CuSn$_2$ [Fm-3m]
functional: vdW-DF2
formation energy per atom: 0.1 eV per atom

Ga$_3$AlP$_2$As$_2$ [P3m1], +2.4% uniaxial strain parallel to [1-100]
functional: r2SCAN
E$_{strained}$ − E$_{unstrained}$: 5.127 meV per atom
uniaxial tensile stress (negative in compression): 3.175 GPa

La$_2$AuSi$_3$ [P-6m2]
functional: r2SCAN
atomic volume: 23 A^3/atom

Co$_5$Ir [C2/m]
functional: MACE-MPA-0 (machine-learned potential)
formation energy per atom: 0.0 eV per atom

SrCu$_4$P$_2$ [R-3m]
functional: HSE06
atomic volume: 16 A^3/atom

Hf2TiS2Se4 [P3m1], -4.5% biaxial strain in the (0001) plane, other dimensions held
functional: rVV10
minimum optical phonon frequency ω$_{min}$ at the Γ point (imaginary modes negative): 24.03 cm^-1

YAl3O6 [R3], +1.5% uniaxial strain along [0001]
functional: HSE06
atomic volume: 10 A^3/atom

Cd$_3$Zn$_3$S$_5$Te [P3m1]
functional: PBEsol+D3
theoretical E$_g$: 0.0 eV